DFT results

CaIr₂SiGe (space group P4/nmm), (100) face, film 8.3 angstroms in thickness / DFT-r2SCAN / surface energy: 1.39 J/m²
Zr₃ZnP (space group Cmcm) / PET-OMAD-S (machine-learned potential) / formation energy: -0.72 eV per atom
Y3GeTe2 (space group Immm), (100) surface, 4.2 Å film / r2SCAN+SOC / work function: 3.19 eV
Ti3AuH3 (space group Pm-3n), neutral Ti-on-Au antisite, 28-atom cell / DFT-r2SCAN / mean outward shift of the defect site's first shell of neighbours: -0.012 Å / largest shift of a host atom: 0.065 Å